{"formula": "Ir at the Σ3 symmetric tilt boundary with (111) boundary plane and [1-10] tilt axis in fcc Cu", "case": "areal solute density 1/0.66 nm⁻²", "xc": "DFT-r2SCAN", "remark": "not checked against measurements", "solute segregation energy at the fracture surface, lowest-energy site of both surfaces, relative to a substitutional site in bulk Cu (negative means attraction to the surface) [eV]": 0.16}
{"formula": "Os at the coincidence interface of Cu(111) with β-Si3N4(0001)", "case": "one solute atom per 0.50 nm², matched at 9:1 surface cells, rotated by 0°, Si3N4 strained by -0.3% and -0.3%", "xc": "DFT-r2SCAN", "remark": "not checked against measurements; an idealized interface, with no sites tried inside the Si3N4; the conductor would break within itself first; the fracture surfaces are metastable; includes a transfer of charge that parted faces wouldn't have", "free-surface segregation energy, solute on the Si3N4 fracture surface, referenced to a substitutional site in bulk copper (negative if bound) [eV]": 0.88}